compound	symmetry	system	functional	calculated band-gap energy [eV]
MnPtSe2S2	Cm	(1+1) SL	r2SCAN+rVV10	0.00